Simulation summary

Li1 S4 Sn2 (Fd-3m) (element: Sn) was studied in r²SCAN, where its average Sn 3d5/2 screening shift equals -0.29 eV.